Simulation summary

ordered Hf0.5Zr0.5O2 (Pc), pair made of substitutional silicon on the hafnium site and substitutional gallium on the hafnium site, polar orthorhombic phase, Hf and Zr in alternate (001) planes, charge -1, C1 symmetry, local vibrational mode: the 2nd highest of 3, mainly a stretch of O-Si
functional: HSE06 at r2SCAN's lattice
remark: its lab check passed, but had no case like this
harmonic wavenumber: 890 cm-1